Compound	Case	Method	Ru-N bond length (bond that breaks during the reaction) [Å]	Mayer bond order of the reaction's scissile Ru–N bond	Al-Cl bond length (bond that breaks during the reaction) [Å]	Mayer bond order of the reaction's scissile Al–Cl bond	Distance between the Ru and Cl atoms that become bonded in the reaction [Å]	Mayer bond index of the Ru-Cl bond that the reaction creates
transition state of the gas-phase ligand exchange Ru(Me-amd)2(CO)2 + AlCl3 → Ru(Me-amd)Cl(CO)2 + Al(Me-amd)Cl2	singlet path, step 1 of 2; Me-amd: N,N'-dimethylacetamidinate	ωB97X-D3(BJ)	2.09	0.59	2.15	0.97	3.13	0.16